DFT results

Formula & Symmetry & Case & Functional & Result \\
\hline
Al₃₁Si & Pm3̄m & NSP calculation & r2SCAN & density 2.83 g/cm³; cohesive energy 3.61 eV/atom; states at Fermi level 0.34 per eV per atom \\
arsenopyrite-type FeSbS & - & - & rev-vdW-DF2 & calculated band gap 0.5 eV \\
NaNd(CO₃)₂ & Pmc2₁ & - & r2SCAN & depth of the self-trapped hole's level 2.24 eV; hole self-trapping energy 0.90 eV \\
SrRh3Ge2 & P6/mmm & (20-21) surface & r2SCAN+rVV10 & work function 3.9 eV \\